DFT results

## wollastonite-type calcium metagermanate, ε_biax = +2.4% in the (001) plane
rigid-ion Morse (force field) results
energy relative to the unstrained cell: 7.890 meV/atom
mean in-plane stress, positive in tension: 3.545 GPa

## PbBa2Br3I3 (P3)
HSE06 results
computed band gap: 3.81 eV